Compound & Case & Functional & Remark & Result \\
\hline
P on C's site with added H near the interface of SiO2 on 4H-SiC(11-20) & 2.1 Å into the 4H-SiC from interface 1 & DFT (r2SCAN) & one site in one model; a metastable level in HSE06; includes a wider rearrangement of the stack; its depth differs with its charge; the same calculation in HSE06 missed its lab check & Fermi level above the 4H-SiC VBM at which charge states +2 and +1 have equal formation energy 0.77 eV \\
Si vacancy (V_Si) near the Al2O3/4H-SiC(0001) interface & Al2O3/4H-SiC(0001) (Si face) interface 1, site in the 4H-SiC 5.9 Å from the interface, 4 C neighbours & hybrid DFT (HSE06) & one site in one model; a metastable level; the defect moves or rebonds away from this site; this method missed its lab check & Fermi level above the 4H-SiC VBM at which charge states +1 and -1 have equal formation energy 2.05 eV \\